Calculated properties

compound; theory; remark; thermochemical reaction threshold ΔE(0 K) [eV]
gas-phase dissociative ionization e⁻ + SiH2(OtBu) → SiH(OtBu)⁺ + H + 2 e⁻; B2GP-PLYP-D3(BJ)//ωB97X-D3(BJ); not checked against measurements; 10.22
the gas-phase dissociative electron attachment e⁻ + MoF2Cl → MoFCl + F⁻; B2GP-PLYP-D3(BJ)//ωB97X-D3(BJ); not checked against measurements; 1.97
ZrCl3⁻ formation by electron attachment to gas-phase ZrCl3Br with loss of a neutral bromine atom; B2GP-PLYP-D3(BJ)//ωB97X-D3(BJ); "not checked against measurements; a ground state's spin is unsure; spin-contaminated"; 3.01
the gas-phase dissociative ionization e⁻ + WCl5 → WCl4 + Cl⁺ + 2 e⁻; r2SCAN-D4//ωB97X-D3(BJ); not checked against measurements; 15.95
the gas-phase dissociative electron attachment e⁻ + WFCl2 → WCl2⁻ + F; r2SCAN-D4//ωB97X-D3(BJ); "not checked against measurements; a ground state's spin is unsure"; 4.16
gas-phase DEA pathway from TeO2(OH) to the fragment anion OH⁻ and its neutral counterpart TeO2; CCSD(T)//ωB97X-D3(BJ); not checked against measurements; -0.37
gas-phase negative ion formation via e⁻ + WCl5(C2H4) → WCl4(C2H4) + Cl⁻; r2SCAN-D4//ωB97X-D3(BJ); "not checked against measurements; a ground state's spin is unsure"; -1.00
OsBr⁻ formation by electron attachment to gas-phase OsBr2 with loss of a neutral bromine atom; PBE0-D3(BJ)//ωB97X-D3(BJ); "not checked against measurements; includes a large, rough spin-orbit shift"; 1.78
gas-phase electron-impact dissociative ionization BeH2 + e⁻ → H⁺ + BeH + 2e⁻; B2GP-PLYP-D3(BJ)//ωB97X-D3(BJ); not checked against measurements; 17.45
gas-phase dissociative electron attachment e⁻ + Mo(SiMe3)F5 → Mo(SiMe3)F4⁻ + F; ωB97M-V//ωB97X-D3(BJ); "not checked against measurements; the neutral has a lower form"; 0.68
the gas-phase dissociative ionization e⁻ + Fe(PF3)2 → Fe(PF3) + PF3⁺ + 2 e⁻; ωB97M-V//ωB97X-D3(BJ); "not checked against measurements; a ground state's spin is unsure"; 12.46
gas-phase electron–CoCl2(OH) collision process yielding the CoCl(OH)⁺ fragment ion, a neutral Cl atom and 2 free electrons; B2GP-PLYP-D3(BJ)//ωB97X-D3(BJ); not checked against measurements; 11.85